monoclinic ZrO2, interstitial zirconium (Zr_i), net magnetization 0 μB (q = +2), 1 μB (q = +1)
functional: HISS
remark: a lower electronic state was found; such values missed their lab check
Franck–Condon relaxation energy in charge state +2 after a vertical transition from charge state +1: 0.78 eV
dimensionless Huang–Rhys coupling constant S for the defect relaxing in charge state +2 from its charge +1 geometry: 17
effective harmonic phonon energy of the q = +2 potential energy curve in the +2/+1 configuration coordinate diagram: 36 meV
Franck–Condon relaxation energy in charge state +1 after a vertical transition from charge state +2: 0.77 eV
dimensionless Huang–Rhys coupling constant S for the defect relaxing in charge state +1 from its charge +2 geometry: 17
effective harmonic phonon energy of the q = +1 potential energy curve in the +2/+1 configuration coordinate diagram: 36 meV

the gas-phase ligand exchange WH2Br3 + BH3 → WH3Br2 + BH2Br
functional: PBE0-D3(BJ)//ωB97X-D3(BJ)
remark: not checked against measurements; strong spin-orbit coupling is left out
ΔHr(T = 298 K): 26.4 kJ/mol

Zn0.67Mg0.33O in the sodium chloride structure with Li occupying 4.17% of the cation positions and 2.08% of the O positions left vacant to balance the charge, cell and ions relaxed to zero stress, single Zn30Mg16Li2O47 SQS cell
functional: DFT-LDA
remark: the same calculation in r2SCAN+rVV10 missed its lab check
energy above the wurtzite phase: 14.6 meV per formula unit

In-Ga-Zn oxide (amorphous, 1:2:1 metal atomic ratio), O atom (bonded to 1 Ga and 2 Zn; 2.68 Å from the defect) at an O vacancy holding one H (charge -1; as H on metal; the missing O was bonded to 1 In and 2 Ga; nearest metals Ga at 1.9 Å, Ga at 1.9 Å, Zn at 3.0 Å, Ga at 3.1 Å and Ga at 3.2 Å)
functional: r2SCAN meta-GGA
remark: not checked against measurements; a learned potential made the glass; it may ionize in a larger cell; metals trap two of the electrons, and in HSE06 such forms are almost never as stable as charge +1; includes a lasting rearrangement of the glass; without the cell's charged background, about 0.2 eV higher per unit of positive charge; with the core hole its sign may differ
initial-state chemical shift of the O 1s binding energy from its mean in the defect-free film: -0.55 eV
initial-state O 1s core-level shift (CLS) from the same atom's binding energy in the pristine structure: -0.32 eV

an extra Ni atom in amorphous GeO2, charge +1, Fermi level at mid-gap, mean over cells' lowest sites
functional: r2SCAN meta-GGA
remark: not checked against measurements; a learned potential made the glass
solution energy relative to bulk Ni: 0.50 eV
E_sol vs. isolated Ni atom: -4.09 eV

hydroxylated monoclinic HfO2 (-111) facet with 2.3 terminal OH and 2.3 μ-OH groups per nm², surface Hf atom (bonded to 7 O and H; 2.0 Å below the adsorbate-free surface's top heavy atom) beside intact adsorbed SiH3(NEt2), adsorbed at an areal density of 0.76/nm²
functional: HSE06 ΔSCF on r²SCAN+rVV10 geometries
remark: its lab check passed, but had no case like this; its calibration, in a metal, may not carry over; less sure for a transition metal in a compound
BE(Hf 4f7/2) relative to E_vac of the surface prior to adsorption (single-line experimental calibration): 21.39 eV

3C-SiC (F-43m), substitutional aluminum on the silicon site next to substitutional aluminum on the silicon site (Al_Si–Al_Si), 3C polytype, charge -1, spin 1/2, about C2v symmetry, nucleus: Si with 4 C at 1.83 to 1.89 Å, 1.83 Å from the atom with the most spin, mean of 2 alike
functional: r²SCAN on HSE06 geometries
Voronoi spin population of the atom: 0.000 electrons

In-Ga-Zn oxide (amorphous, 2:3:1 metal atomic ratio), O atom (bonded to 1 In and 2 Ga at 1.84 to 2.15 Å), non-defective cell, melt-quench realization 5
functional: HSE06 on r²SCAN geometries
remark: such values missed their lab check; a learned potential made the glass
C_Q(¹⁷O): 5.08 MHz

alpha-quartz SiO2, substitutional iridium on the silicon site (Ir_Si), charge -1, spin 1, about C2 symmetry, nucleus: Si with 4 O at 1.60 to 1.62 Å, 3.03 Å from the atom with the most spin, mean of 2 alike
functional: r²SCAN on HSE06 geometries
Voronoi spin population of the atom: 0.002 electrons

t-HfO2:Lu (P42/nmc) with 6.25% Lu on the cation sublattice and 1.56% charge-compensating V_O on the O sublattice, epitaxial constraint: polar phase (001), biaxial strain -2%, orientation of lowest energy for this phase, 1 SQS, Hf30Lu2O63
functional: DFT (PBEsol)
remark: not checked against measurements
tr(ε∞)/3: 5.15

wurtzite CdS (P63mc) with Ga on 2.78% of the Cd sites (5.5×10²⁰ cm⁻³), periodic array of neutral dopants, at the undoped r2SCAN+rVV10 lattice, no spin-orbit coupling
functional: TASK on r²SCAN geometries
remark: the same calculation in HSE06 missed its lab check
calculated shift in band-gap energy when the undoped host is given as many electrons, balanced by a uniform positive background charge: -0.052 eV
optical band gap widening (undoped host, same electron concentration, jellium background): 0.924 eV
optical effective mass of the undoped host with the same number of electrons added in a jellium background: 0.394 m_0
bare free-carrier plasmon energy of the impurity-free host with the same number of added electrons in jellium: 1.39 eV

tetragonal SnZn2O4 (P4122), substitutional gallium on the tin site (Ga_Sn)
functional: DD-RSH-CAM
distance between Ga and its nearest neighbor O in the +1 charge state: 1.90 Å
Ga off-site displacement, q = +1: 0.28 Å
distance between Ga and its nearest neighbor O in the -1 charge state: 1.95 Å
Ga off-site displacement, q = -1: 0.02 Å

a 4-atom Au cluster on monolayer 1T-PtSe2, lowest form found, unreacted with the surface
functional: DFT (PBEsol)
remark: the same calculation in r2SCAN+rVV10 missed its lab check
per-atom dissociation energy of the supported cluster into isolated adatoms: 0.72 eV
binding energy of one atom to the rest of the adsorbed cluster, relative to an isolated adatom (positive if bound): 0.97 eV
E/atom above the bulk metal: 1.31 eV
average energy per atom needed to remove all atoms of the cluster from the surface to vacuum as free atoms: 2.42 eV
fragmentation energy, N → 2 + 2 atoms, both fragments adsorbed: 1.31 eV

In-Ga-Zn oxide (amorphous, 2:1:3 metal atomic ratio), In atom (bonded to 6 O; to 5 O without the defect; 3.64 Å from the defect) at interstitial H (charge -1; as a hydroxyl; nearest metals Zn at 2.5 Å, Ga at 2.7 Å, Zn at 2.7 Å, In at 2.9 Å and In at 2.9 Å)
functional: HSE06 on r²SCAN geometries
remark: such values missed their lab check, which had only other elements; a learned potential made the glass; it may ionize in a larger cell; metals trap two of the electrons, and in HSE06 such forms are almost never as stable as charge +1; includes a lasting rearrangement of the glass
indium-115 quadrupolar coupling C_Q: -180 MHz

amorphous Ga-Zn-O with Ga:Zn = 1:5, O atom (bonded to 1 Ga and 3 Zn at 1.84 to 2.05 Å), non-defective cell, melt-quench realization 3
functional: r2SCAN meta-GGA
remark: such values missed their lab check; a learned potential made the glass
C_Q(¹⁷O): -3.14 MHz
asymmetry parameter of the nuclear quadrupole interaction: 0.17

bixbyite In2O3 (Ia-3), Te on O's site, net spin 1 μB at charge +1 and 0 μB at charge 0
functional: HSE06 hybrid DFT
remark: one charge is never the lowest (negative U); such values missed their lab check
Franck–Condon relaxation energy in charge state +1 after a vertical transition from charge state 0: 1.01 eV
dimensionless Huang–Rhys coupling constant S for the defect relaxing in charge state +1 from its charge 0 geometry: 56
effective harmonic phonon energy of the q = +1 potential energy curve in the +1/0 configuration coordinate diagram: 15 meV
Franck–Condon relaxation energy in charge state 0 after a vertical transition from charge state +1: 0.92 eV
dimensionless Huang–Rhys coupling constant S for the defect relaxing in charge state 0 from its charge +1 geometry: 50
effective harmonic phonon energy of the q = 0 potential energy curve in the +1/0 configuration coordinate diagram: 15 meV